Calculated properties

According to revTPSS, SiSn [Fm-3m, cubic] (remark: doubtful: it includes the strain energy of another functional's geometry) has an energy relative to the C222 structure of 66.17 meV/atom.